Formula, Space group, System, Functional, Result
SnTiSr2O6, #225, uniaxial [110] strain of -0.8%, DFT (PBE), strain energy 0.643 meV per atom; uniaxial stress (tension positive) -1.849 GPa
titanium carbide (TiC), #186, -, SCAN, density of states within about 0.2 eV of the Fermi energy 0.104 states/eV per atom
scandium tantalate (ScTaO4), #15, -, PET-OMAD-S (machine-learned potential), V/N 10.9 A^3/atom
ordered Mg0.5Zn0.5SiN2, #7, -, PBE+D3, calculated energy gap 3.48 eV